DFT-LDA gives the (11-20) facet of InGaNSb (space group P3m1) (5.8 Å film) (remark: doubtful) a N(E) within ~0.2 eV of EF of 0.080 states/eV per atom.
HSE06 hybrid DFT gives aluminium vanadate (space group P63mc) a theoretical maximum bandgap in the neighbourhood of the Fermi energy of 4.758 eV and a theoretical E_LUMO − E_HOMO of 4.758 eV.